DFT results

Crystal  Symmetry  Case  Functional  Remark  Result
Bi$_{2}$S$_{2}$Te  R$\bar{3}$m, no. 166  two-dimensional crystal, 2 layers  HSE06+D3  -  average nearest-neighbor distance 2.830 Å; z$_{max}$ − z$_{min}$ of the atomic positions 16.86 Å; mean layer spacing 9.873 Å
Ti$_{2}$MnFe  P4/mmm, no. 123  (110) facet, 4.1 Å film  GGA-PBEsol  -  average nearest-neighbor distance 2.384 Å; slab thickness between the outermost nuclei 2.223 Å; minimum distance between any two atoms 2.375 Å
nickel chloride (NiCl$_{2}$)  P6$_{3}$mc, no. 186  two-dimensional crystal, 3 layers  r2SCAN+rVV10  -  average nearest-neighbor distance 2.389 Å; z$_{max}$ − z$_{min}$ of the atomic positions 14.11 Å; mean layer spacing 5.733 Å
BaMgAu2Zn2  P-3m1  (10-10) surface, 7.8 Å film  r2SCAN meta-GGA  -  average nearest-neighbor distance 2.717 Å; slab thickness between the outermost nuclei 6.296 Å; minimum distance between any two atoms 2.538 Å
RhCo3  Pm-3m  (311) surface, 5.4 Å film  GGA-PBEsol  -  average nearest-neighbor distance 2.407 Å; slab thickness between the outermost nuclei 4.225 Å; minimum distance between any two atoms 2.343 Å
Pt$_{5}$Ni  P$\bar{6}$2m, no. 189  (10$\bar{1}$0) facet, 16.3 Å film  GGA-PBEsol  -  average nearest-neighbor distance 2.626 Å; slab thickness between the outermost nuclei 14.74 Å; minimum distance between any two atoms 2.573 Å
Ru$_{3}$Ir$_{3}$Co  R3m, no. 160  (11$\bar{2}$0) facet, 4.0 Å film  GGA-PBEsol  -  average nearest-neighbor distance 2.470 Å; slab thickness between the outermost nuclei 2.484 Å; minimum distance between any two atoms 2.272 Å
CrMn$_{2}$Al  P4/mmm, no. 123  (110) facet, 4.0 Å film  GGA-PBEsol  doubtful  average nearest-neighbor distance 2.385 Å; slab thickness between the outermost nuclei 2.861 Å; minimum distance between any two atoms 2.332 Å
ordered Hg$_{0.5}$Zn$_{0.5}$Te  Pmn2$_{1}$, no. 31  (100) facet, 6.6 Å film  HSE06 hybrid DFT  -  average nearest-neighbor distance 2.661 Å; slab thickness between the outermost nuclei 4.991 Å; minimum distance between any two atoms 2.599 Å
Cr$_{3}$Fe  R$\bar{3}$m, no. 166  (0001) facet, 4.8 Å film  GGA-PBEsol  -  average nearest-neighbor distance 2.214 Å; slab thickness between the outermost nuclei 3.559 Å; minimum distance between any two atoms 2.124 Å
La5GaSe4  I4/m  (100) surface, 9.6 Å film  r2SCAN meta-GGA  -  average nearest-neighbor distance 2.970 Å; slab thickness between the outermost nuclei 8.868 Å; minimum distance between any two atoms 2.891 Å
elpasolite Rb$_{2}$NaCrF$_{6}$  -  (110) facet, 8.9 Å film  HSE06 hybrid DFT  -  average nearest-neighbor distance 2.123 Å; slab thickness between the outermost nuclei 8.493 Å; minimum distance between any two atoms 1.858 Å
ilmenite-type SnTiO$_{3}$  R$\bar{3}$, no. 148  two-dimensional crystal, 1 layer  r2SCAN+rVV10  -  average nearest-neighbor distance 1.982 Å; z$_{max}$ − z$_{min}$ of the atomic positions 4.401 Å; unit-cell edge length a 5.056 Å
Pt$_{5}$Al  C2/m, no. 12  (110) facet, 10.9 Å film  r2SCAN meta-GGA  -  average nearest-neighbor distance 2.615 Å; slab thickness between the outermost nuclei 9.720 Å; minimum distance between any two atoms 2.511 Å
TaNb$_{2}$Ge$_{6}$  C222, no. 21  (001) facet, 6.7 Å film  r2SCAN meta-GGA  -  average nearest-neighbor distance 2.658 Å; slab thickness between the outermost nuclei 4.773 Å; minimum distance between any two atoms 2.589 Å
IrCo$_{5}$Al$_{6}$  Cmmm, no. 65  (010) facet, 12.1 Å film  r2SCAN meta-GGA  -  average nearest-neighbor distance 2.428 Å; slab thickness between the outermost nuclei 10.36 Å; minimum distance between any two atoms 2.364 Å
Ta$_{7}$V$_{6}$  R$\bar{3}$m, no. 166  (10$\bar{1}$1) facet, 12.9 Å film  r2SCAN meta-GGA  -  average nearest-neighbor distance 2.598 Å; slab thickness between the outermost nuclei 12.18 Å; minimum distance between any two atoms 2.196 Å
SrPd$_{2}$Sb  Pnma, no. 62  (100) facet, 11.6 Å film  r2SCAN meta-GGA  -  average nearest-neighbor distance 2.760 Å; slab thickness between the outermost nuclei 10.09 Å; minimum distance between any two atoms 2.633 Å
MgZrN2  I41/amd  (110) surface, 14.1 Å film  HSE06 hybrid DFT  -  average nearest-neighbor distance 2.137 Å; slab thickness between the outermost nuclei 12.43 Å; minimum distance between any two atoms 2.062 Å
Ga2TeSe  Pnma  sheet, 2 layers  HSE06+D3  -  average nearest-neighbor distance 2.500 Å; z$_{max}$ − z$_{min}$ of the atomic positions 13.74 Å; mean layer spacing 8.603 Å
K$_{2}$CuVS$_{4}$  Fddd, no. 70  (100) facet, 6.7 Å film  r2SCAN meta-GGA  -  average nearest-neighbor distance 2.425 Å; slab thickness between the outermost nuclei 6.030 Å; minimum distance between any two atoms 2.098 Å
ordered AlP$_{0.6}$As$_{0.4}$  Cm, no. 8  (010) facet, 3.9 Å film  HSE06 hybrid DFT  -  average nearest-neighbor distance 2.312 Å; slab thickness between the outermost nuclei 2.654 Å; minimum distance between any two atoms 2.284 Å
SrSn5  Immm  (010) surface, 13.9 Å film  r2SCAN meta-GGA  -  average nearest-neighbor distance 3.076 Å; slab thickness between the outermost nuclei 13.74 Å; minimum distance between any two atoms 2.955 Å
PbCuF$_{4}$  C2/m, no. 12  (010) facet, 11.5 Å film  GGA-PBEsol  -  average nearest-neighbor distance 1.992 Å; slab thickness between the outermost nuclei 10.54 Å; minimum distance between any two atoms 1.856 Å